| crystal | system | functional | remark | oxygen 1s core-level binding energy minus its mean value in the film without defects [eV] |
|---|---|---|---|---|
| amorphous form of InGaZnO₄ | O atom (neighbours Ga at 1.79 Å (which has 4 O), Ga at 1.80 Å (4 O); 2.88 Å from the defect) at an O vacancy holding one H (charge -1; as H on metal; the missing O was bonded to 1 In, 1 Ga and 1 Zn; nearest metals Zn at 2.0 Å, In at 2.1 Å, Ga at 2.2 Å, Ga at 2.6 Å and Ga at 2.9 Å) | HSE06 ΔSCF on r2SCAN geometries | not checked against measurements; a learned potential made the glass; it may ionize in a larger cell; metals trap two of the electrons, and in HSE06 such forms are almost never as stable as charge +1; without the cell's charged background, about 0.2 eV higher per unit of positive charge | -0.49 |